Computed values

Q: What does MACE-MPA-0 (machine-learned potential) give for In3Ga3PSb5 (space group #8)?
A: The bulk modulus is 47 GPa.

Q: What does DFT (PBEsol) give for VHg2Ga (space group #123)?
A: The bulk modulus is 117 GPa.

Task: estimate the PET-OMAD-S (machine-learned potential) result for SrCaAuZn (space group #38).
Answer: bulk modulus 36 GPa

Task: estimate the DFT (PBEsol) result for AgSnBi (space group #216).
Answer: bulk modulus 65 GPa

Q: What does N12 give for SiGeC2 (space group Pmn21)?
A: The bulk modulus is 197 GPa.

Task: estimate the MACE-MPA-0 (machine-learned potential) result for Co6Cu (space group C2/m).
Answer: bulk modulus 191 GPa

Task: estimate the PET-OMAD-S (machine-learned potential) result for Ir2BiAsS2 (space group #4).
Answer: bulk modulus 154 GPa

Q: What does MACE-MPA-0 (machine-learned potential) give for Sc4SiTe3 (space group #139)?
A: The bulk modulus is 63 GPa.

Q: What does DFT (PBEsol) give for IrGe4 (space group #68)?
A: The bulk modulus is 114 GPa.

Task: estimate the DFT (PBEsol) result for AgZn2GaS4 (space group #121).
Answer: bulk modulus 76 GPa

Task: estimate the DFT (PBEsol) result for Hf4VN4 (space group #87).
Answer: bulk modulus 242 GPa

Task: estimate the PET-MAD-S 1.6 (machine-learned potential) result for Ti3CuZn2CdSi2 (space group #38).
Answer: bulk modulus 119 GPa

Q: What does EAM (force field) give for PdNiCu2 (space group #166)?
A: The bulk modulus is 135 GPa.

Task: estimate the MACE-MPA-0 (machine-learned potential) result for SrPdO3 (space group Cmcm).
Answer: bulk modulus 113 GPa

Q: What does SevenNet-0 (machine-learned potential) give for Sr3Mg2Al4 (space group #12)?
A: The bulk modulus is 33 GPa.

Q: What does PET-OMat-S (machine-learned potential) give for Y3Sc2AlN6 (space group C2/m)?
A: The bulk modulus is 169 GPa.